Computed values

the reaction Si(CH3)2(NH2)-NHSiH3 + HF + HCl (aq, Si-N cleavage, SiCN cluster model) (associative route in 1 M pre-associated etchant with 3 extra explicit solvent waters) was studied in B3LYP-D4/C-PCM (remark: this method missed its lab check; ωB97M-V's Si-N barriers are far below those from measured etch rates), where its rise in G at 25 °C evaluated between the same two points as the ωB97M-V barrier equals 44.2 kJ/mol.

V_As near the In0.5Ga0.5As/InP(001) interface, with the In0.5Ga0.5As pseudomorphic (d_int = 9.6 Å in In0.5Ga0.5As (interface #2), 1NN shell: 2 Ga, 2 In) was studied in HISS (remark: one site in one model; a metastable level in HSE06; the same calculation in HSE06 missed its lab check), where its energy of the +3/+2 transition level relative to the valence-band edge of In0.5Ga0.5As equals 0.20 eV.

AlH3(N(CH3)3) adsorbed on Al/Co-terminated CoAl(110) precovered with 6.6 Cl per nm² (lateral cell area: 0.91 nm²) was studied in rev-vdW-DF2 (remark: this method missed its lab check on clean surfaces; the layer rearranges into a higher form than its reference, and a lower one may exist; it may split as it lands), where its shift in adsorption energy vs. the clean surface (positive if weaker) equals 0.69 eV.

A N–N defect pair (NO–NO) in HfZrO4 (space group Pc) (polar orthorhombic phase, Hf and Zr in alternate (001) planes, charge +1, spin 1/2, on the O site with 1 Hf and 2 Zr at a mean 2.11 Å and the O site with 1 Hf and 2 Zr at a mean 2.11 Å, about C1 symmetry, nucleus: Zr with 5 O at 2.05 to 2.22 Å and 2 N at 2.06 to 2.20 Å, 2.06 Å from the atom with the most spin) was studied in HSE06, where its e²qQ/h (⁹¹Zr) equals 53.2 MHz, its η_EFG equals 0.67, its integrated spin magnetization in the atom's Voronoi volume equals -0.002 electrons, its s contribution to the site's PAW-sphere spin magnetisation equals -0.001 electrons, its d contribution to the site's PAW-sphere spin magnetisation equals -0.005 electrons and its f-projected spin magnetization within the atom's PAW sphere equals 0.001 electrons.